Calculated properties

Crystal  Symmetry  Case  Functional  Remark  Overall reaction energy per atom removed [eV]
β-ZrF4(-111)  -  reaction Zr* + 4 F* + 3 SiI4(g) → Zr vacancy + ZrFI3(g) + 3 SiFI3(g) at a top Zr atom (originally bonded to 6 F), 1.80 nm² cell  rev-vdW-DF2//r2SCAN+rVV10  r2SCAN+rVV10 missed its lab check on which materials etch  1.56
bulk LaCl3  P63/m  etch reaction LaCl3(s) + 3 Hdmae(g) → La(dmae)3(g) + 3 HCl(g) (dmae = 2-dimethylaminoethoxide)  r2SCAN+rVV10  -  3.91
InF₃ bulk phase  R-3c  etch reaction InF3(s) + 2 H2O(g) → InF(OH)2(g) + 2 HF(g)  rev-vdW-DF2//r2SCAN+rVV10  only r2SCAN+rVV10 has a lab check's verdict  3.37
GaF₃ in amorphous form  -  reaction Ga* + 3 F* + 2 H(Me2amd)(g) → Ga vacancy + GaF(Me2amd)2(g) + 2 HF(g) (Me2amd = N,N'-dimethylacetamidinate) at a top Ga atom (originally bonded to 5 F), 1.39 nm² cell  rev-vdW-DF2//r2SCAN+rVV10  r2SCAN+rVV10 missed its lab check on which materials etch; one site of one small amorphous model  2.05